First-principles data

According to rev-vdW-DF2, SiI3CH3(a) → SiI2CH3(a) + I(a) on the Si-terminated (112) face of the tetragonal polymorph of MoSi2 has a Si–I distance in the transition state, breaking bond of 2.83 Å, a magnitude of the imaginary vibrational wavenumber at the saddle point, slab kept rigid of 70 cm^-1, a Bader charge on the adsorbate in the transition state (net) of -0.35 e and a zero-point energy correction to the forward activation energy of -0.04 eV.
At the RPBE//r2SCAN+rVV10 level, the removal of one surface atom as TiO2(g) on initially clean TiN(100) after adsorption of 16.8 O atoms per nm² (0.71 nm² cell) (remark: not checked against measurements; a rebuilt layer, which a real surface needn't reach; an upper bound; the slab may be too thin) shows an energy of removal at the most favourable site found, using surface ligands where any are needed of 4.72 eV.
At the detailed balance with unit sticking on rev-vdW-DF2 level, CH2CNH on Rh(111) (remark: this method missed its lab check on binding energies) shows a desorption rate constant at 200 °C, log10(k/s⁻¹) of -6.2, a desorption rate constant at 300 °C, log10(k/s⁻¹) of -2.0 and a desorption rate constant at 400 °C, log10(k/s⁻¹) of 1.0.
According to ωB97M-V with measured sublimation enthalpies and rev-vdW-DF2's formation energy of the solid, the reaction Ta(CH3O)5(g) + 2 SiH3N(CH3)2(g) → TaSi2(s) + 2 CH3NCH2(g) + 5 CO(g) + 23/2 H2(g) (remark: this method missed its lab check) has a ΔrH(298 K) of 9.88 eV.
According to DFT (r2SCAN), Zn segregant at the Ti-terminated Cu(111)/TiN(111) coincidence interface (substituting on the most compressed Cu site, one solute atom per 0.66 nm², matched at 4:3 surface cells, rotated by 30°, TiN strained by -2.4% and -2.4%) (remark: not checked against measurements; an idealized interface, with no sites tried inside the TiN) has an energy change on moving the solute from a substitutional site in bulk Cu to the segregation site of 0.00 eV.
According to ωB97M-V//ωB97X-D3(BJ), the gas-phase ion-pair formation e⁻ + pyrazine → C4H3N2⁺ (SMILES [c]1cnccn1) + H⁻ + e⁻ (remark: not checked against measurements) has a thermochemical reaction threshold ΔE(0 K) of 11.87 eV.
At the DD-r2SCAN level, As_Si–C_Si in diamond cubic Si (Fd-3m) (in its lowest form at each charge) (remark: the pair may not be bound) shows a (0/-1) defect level above the top of the valence band of 0.87 eV, a d(ET − EV)/dp, 0/-1 level of -4 meV/GPa and a pressure dependence of the (0/-1) level depth below EC, d(EC − ET)/dP of -13 meV/GPa.
According to DFT-PBEsol, tetragonal (P42/nmc) HfO2 with Fe on 6.25% of the cation sites and compensating vacancies on 1.56% of the O sites (stress-free, one quasi-random Hf30Fe2O63 cell) (remark: the same calculation in r2SCAN+rVV10 missed its lab check; the tetragonal cell is distorted, and is tetragonal only on average) has an εr^S (static, mean) of 32.3, a lowest principal static κ at fixed strain of 20.8, a middle eigenvalue of the static dielectric tensor at fixed strain of 31.2 and a largest principal static dielectric constant at fixed strain of 44.9.
According to ωB97M-V/SMD//B3LYP-D4, TS1 for B-N hydrolysis of B(OH)2-NHSiH3 (SiBN cluster model) in water (3 further explicit waters, in pure water, associative path; at this point: B-O forms) has a Wiberg bond order between the central B and the leaving N of 0.90, an IAO-derived charge of the boron center of 0.86 e, an IAO atomic charge on the departing N atom of -1.04 e and a WBI(B–O, forming) of 0.31.
According to r2SCAN+rVV10, Ag-for-Pt substitution in a freestanding 1T-phase PtS2 monolayer has a stable defect charge q (EF = midgap) of 0.00 e.
According to DFT (r2SCAN), slip by 1/2[1-10] on (110) in AlN (F-43m) (remark: not checked against measurements) has a γ_usf with in-plane atomic positions held fixed and relaxation along the plane normal of 3508 mJ/m², a position of the unstable stacking fault as a fraction of the slip vector (normal relaxation only) of 0.5 and a theoretical shear strength from the maximum slope of the γ-surface slip path, with relaxation only perpendicular to the slip plane of 36.71 GPa.
According to PBEsol (partly with r2SCAN force constants) + T-matrix and Boltzmann transport, a vacancy on O's site in baddeleyite-type HfO2 (fourfold O site, neutral, averaged over directions) (remark: the same calculation in r2SCAN missed its lab check; the host's anharmonic force constants fit less well than usual; a lower structure may have been missed; this charge state may not be the stable one) has a defect concentration giving ΔκL/κL,0 = −10% at room temperature of 1.9e+20 cm^-3.
According to PBE0-D3(BJ)/SMD//B3LYP-D4 with 12 explicit outer waters, the aqueous equilibrium [TiOF2(OH)2]²⁻ + HF ⇌ [TiOF3(OH)]²⁻ + H2O (remark: not checked against measurements, and ωB97M-V/SMD's mean absolute error on binding constants is 1.8 log units) has a log Keq at 25 °C of 6.1.
According to r2SCAN+rVV10, the reaction Ge2H6(g) → GeH3* + GeH3* (dissociative adsorption; the two halves go to facing atoms of two dimer rows) at whichever two nearby dimer atoms give the lowest path (bare Ge and bare Ge) on 2×1-reconstructed clean Ge(001) surface at −3.0% biaxial in-plane strain (2.41 nm² cell) (remark: this method missed its lab check on barriers) has an activation energy from the adsorbed state of 0.62 eV, an energy of the transition state above the separated reactants of 0.01 eV, an energy barrier of the reverse step of 1.49 eV and an Ea,overall (largest energy increase from any state to a later one) of 0.62 eV.
At the r2SCAN-D4//ωB97X-D3(BJ) level, gaseous RuH2Cl⁺ (quintet, rearranged, cation of: chlorodihydridoruthenium) (remark: a ground state's spin is unsure) shows an electronic energy of the triplet state with respect to the quintet state of 0.20 eV.
According to r2SCAN+rVV10//rev-vdW-DF2, SiF2CH3 adsorbed on Si-terminated IrSi(011) (axes b < a < c) (remark: the same calculation in rev-vdW-DF2 missed its lab check; some starts fell apart, so it may be short-lived) has a formation energy ΔEf with respect to gaseous CH4, SiH4, HF and H2 of -4.03 eV.
At the r2SCAN on r2SCAN+rVV10 geometries level, an O atom (in C2H4O; bonded to C, and to Si of the surface) of reacted MeCHO (inserted into a surface Si-N bond) on amorphous Si3N4 (NH2: 4.3 nm⁻², NH: 4.3 nm⁻²) (coverage 0.86 per nm²) (remark: one small patch, and a learned potential made the glass; the surface is metastable, as it has a lower form; other products may be lower) shows a ground-state q_Bader(O) of -1.41 e, a Bader atomic charge q(O) in the core-hole final state, hole charge counted of -0.81 e and an increase in the adsorbate's Bader electron population with the core hole (an overestimate of the charge transfer) of 0.33.
According to DFT (r2SCAN), an In atom (bonded to 5 O at 2.04 to 2.26 Å) in amorphous In-Ga-Zn-O (In:Ga:Zn = 2:1:2) (defect-free, quenched sample 3) (remark: such values missed their lab check, which had only other elements; a learned potential made the glass) has a ¹¹⁵In NMR quadrupolar coupling parameter C_Q of 301 MHz and an electric field gradient asymmetry parameter of 0.73.
At the r2SCAN on r2SCAN+rVV10 geometries level, the reaction Si-O + H2O → Si-OH + H-O of one molecule with one Si-O bond in glassy SiO2 (at one 1.63 Å bond picked for a low transition state, with the attacked Si bonded to 4 O, and the leaving O to 2 Si at an angle of 117° to the bond) (remark: the same calculation in r2SCAN+rVV10 missed its lab check on reaction energies; a learned potential made the glass; the attacked bond doesn't fully break) shows a ΔEr with respect to the isolated gas molecule and the empty glass host (exothermic if < 0) of -0.03 eV.
According to r2SCAN+rVV10, the reaction Mo(PhEt)2 → C16H19Mo* + H* (by C-H scission; Mo(PhEt)2 = bis(ethylbenzene)molybdenum) at a full inhibitor layer of 3-hexyne (bound by hexyne → C6H9* + ½ H2; 3.3 per nm²) on Mo(110) (clean surface) (1.54 nm² cell) (remark: not checked against measurements; a structure isn't fully relaxed) has a saddle-point energy relative to the isolated reactants of 1.32 eV, an ETS(inhibited) − ETS(uninhibited), each at its best site of 4.85 eV and a reaction energy from the separated reactants to the adsorbed products of 0.40 eV.
According to RPBE on rescaled r2SCAN geometries, B trapped at a vacancy of Al in CuAl2 (I4/mcm) (B next to 4 Al and 4 Cu, including the vacancy's formation, B taken from α-rhombohedral B, removed Al referred to the pure element) (remark: not checked against measurements) has a dissolution energy neglecting zero-point vibrations of 1.96 eV.
According to HISS, non-defect Zn-O bond near the interface of a-In3GaZn2O8 covered by a-HfO2 (0.9 Å into the amorphous HfO2 from interface 1, total charge 0, reaction: among the atoms of Zn-O + HF, a step that breaks O-H and Hf-O and forms Zn-O, O-Hf and O-H) (remark: one path at one site in one model; a more direct path may be much lower; more than one step, with one saddle converged; not checked against measurements) has an apparent activation energy relative to the separated neutral site and gas-phase HF of 0.54 eV.
According to HSE06 (relaxed in HSE06), an interstitial O2 molecule in amorphous InGaZnO4 (cooled at 3 K/ps) (at a site beside a void where it rests at charge 0 as a triplet O2 molecule, with O bonded to no metal, and O bonded to no metal) (remark: a learned potential made the glass; not checked against measurements, and a related check on crystals missed; one site in one model) has a (0/-2) defect level below the bottom of the conduction band of 0.31 eV, a (0/-1) defect level below the bottom of the conduction band of 0.46 eV and a (-1/-2) defect level below the bottom of the conduction band of 0.16 eV.
According to HISS, F at an interstitial site in amorphous In-Ga-Zn oxide (In:Ga:Zn = 2:3:1 at. ratio) (at a site where it rests at charge -1 as a fluoride ion, with F bonded to Ga at 1.98 Å, In at 2.19 Å, Fermi level at the conduction band minimum, against ½F2) (remark: a learned potential made the glass; not checked against measurements; one site in one model) has a formation energy in charge state -1 of -3.89 eV.